First-principles data

According to r2SCAN+D3(BJ)-ATM, Mo2CaSrO8 (I-4, #82) has a max. Γ phonon freq. (computed cell) of 904.6 cm-1 and an enthalpy of mixing ΔH_mix from the I41/a end members CaMoO4 and SrMoO4 of 8.204 meV/atom.
According to PET-OMat-S (machine-learned potential), RhCuScSi2 (F222, #22) has a max. Γ phonon freq. (computed cell) of 480.9 cm-1 and an enthalpy of mixing ΔH_mix from the I4/mmm end members ScRh2Si2 and ScCu2Si2 of 35.36 meV/atom.
According to DFT-r2SCAN, Na2CdPbO4 (I-42m) has a max. Γ phonon freq. (computed cell) of 564.4 cm-1.
At the DFT-r2SCAN level, SrVNO2 (P4mm) shows a max. Γ phonon freq. (computed cell) of 1014 cm-1.